Calculated properties

grain boundary diffusion of Cl in bcc W along the Σ3(112)[11̄0] symmetric tilt boundary
functional: DFT-r2SCAN
remark: this method missed its lab check; metastable, as the host can rebuild around the defect
segregation energy from the energetically most favorable site in bulk tungsten (negative if exothermic): -0.87 eV